{"formula": "PbHg2ZnSe4", "sg": "Pm", "xc": "HSE06", "remark": "doubtful: it includes the strain energy of another functional's geometry", "E_form [eV/atom]": -0.43}
{"formula": "HgSnBi2", "sg": "P4/mmm", "xc": "PBEsol", "E_form [eV/atom]": 0.06}
{"formula": "CoAu7Si2", "sg": "I4/mmm", "xc": "PBEsol", "V/N [Å^3/atom]": 16.8}
{"formula": "C26H10F4S4", "sg": "P2_1/c", "xc": "GAM", "computed min. direct gap [eV]": 2.105}
{"formula": "InGa5P6", "sg": "Pmm2", "xc": "PET-OMat-S (machine-learned potential)", "arithmetic mean of the Voigt and Reuss shear moduli [GPa]": 44.17, "Hill-averaged Young's modulus [GPa]": 110.0, "ν_VRH": 0.245, "empirically estimated Vickers hardness [GPa]": 6.669, "polycrystalline longitudinal elastic wave velocity vl [km/s]": 5.627, "shear sound speed (polycrystalline) [km/s]": 3.268}
{"formula": "AgSnGaF6", "sg": "P3", "case": "+1.5% biaxial strain in the (0001) plane", "xc": "r2SCAN+rVV10", "strain energy [meV/atom]": 1.624, "average of the two in-plane principal stresses (tension taken as positive) [GPa]": 1.724}
{"formula": "Y3Hg4Al2", "sg": "C2/m", "xc": "PET-OMat-S (machine-learned potential)", "min. optical phonon freq. at Γ (imag. as negative) [cm^-1]": 33.64}
{"formula": "GeSi5C6", "sg": "P-4m2", "case": "on the lattice of SnSi5C6", "xc": "PET-MAD-S 1.6 (machine-learned potential)", "C44 [GPa]": 204.3, "ν_VRH": 0.131, "polycrystalline longitudinal elastic wave velocity vl [km/s]": 10.41, "shear sound speed (polycrystalline) [km/s]": 6.786, "elastic-constant Debye temperature TD [K]": 989.5}
{"formula": "Ga7N2P5", "sg": "I-4m2", "xc": "AM05", "computed min. direct gap [eV]": 0.386}
{"formula": "C12H16Cl2AuN4O2", "sg": "P-1", "case": "+1.6% biaxial strain in the (001) plane", "xc": "r2SCAN+D3(BJ)", "unit cell dimension a [Å]": 3.858, "b-axis lattice constant [Å]": 8.044, "c-axis lattice parameter [Å]": 12.31, "ρ_calc [g/cm3]": 2.270, "mean nearest-neighbour distance [Å]": 1.243, "d_min(Cl–first shell) [Å]": 2.519}
{"formula": "WPt6Sn", "sg": "P4/mmm", "xc": "AM05", "remark": "doubtful: it includes the strain energy of another functional's geometry", "E_form [eV/atom]": -0.26}
{"formula": "Co5Pd", "sg": "P-3m1", "xc": "WC", "electronic DOS in a window of about ±0.2 eV centered on the Fermi energy [states/eV per atom]": 1.099, "spin polarisation near the Fermi level [%]": -71.68, "highest spin moment of any atom [μ_B]": 1.841}
{"formula": "MnCo5Ga2", "sg": "I4/mmm", "case": "-1% biaxial strain in the (110) plane", "xc": "PET-OMat-S (machine-learned potential)", "strain energy [meV/atom]": 1.276, "average of the two in-plane principal stresses (tension taken as positive) [GPa]": -1.707}
{"formula": "La3Zn2Ga2", "sg": "C2/m", "xc": "PBEsol", "V/N [Å^3/atom]": 23.8}
{"formula": "Sn2H6Cl5SeTa", "sg": "Cmc2_1", "xc": "rVV10", "V/N [Å^3/atom]": 21.2}
{"formula": "Mg2Zr2Mn", "sg": "I4/mmm", "xc": "r2SCAN", "electronic DOS in a window of about ±0.2 eV centered on the Fermi energy [states/eV per atom]": 0.667}